Simulation summary

DFT-PBEsol gives dolomite-type Cd₀.₅Mg₀.₅CO₃ (space group R3̄) a calculated band gap of 3.73 eV.